Within DFT-PBE, Mn₂TeO₆ (space group #163) is found to have a net magnetization of 0.67 μ_B/atom. K₃AlH₆ (space group #14) was studied in DFT (r2SCAN), where its net magnetization equals 0.00 μ_B/atom. Sc2NiSi (space group Amm2) was studied in DFT-PBE, where its net magnetization equals 0.00 μ_B/atom. BaAl₂Te₄ (space group #97) was studied in HSEsol, where its net magnetization equals 0.00 μ_B/atom. Ni₁₀O₁₁ (space group #12) was studied in r2SCAN+U, where its net magnetization equals 0.00 μ_B/atom. Within r2SCANh, CaLu2O4 (space group Fd-3m) is found to have a net magnetization of 0.00 μ_B/atom. FeGa₂Se₄ (space group #111) was studied in DFT (r2SCAN), where its net magnetization equals 0.00 μ_B/atom. AgHgMo₂F₁₆ (space group #2) was studied in r2SCAN+U, where its net magnetization equals 0.00 μ_B/atom. Tl₂C₁₅F₂ (space group #1) was studied in r2SCAN+rVV10, where its net magnetization equals 0.00 μ_B/atom. skutterudite-type NiP₃ was studied in DFT-PBE, where its net magnetization equals 0.00 μ_B/atom. Within r2SCAN+rVV10, Cu₂GaSe₂I (space group #115) is found to have a net magnetization of 0.00 μ_B/atom. NiMn₂VO₆ (space group #146) was studied in r2SCAN+rVV10, where its net magnetization equals 0.70 μ_B/atom.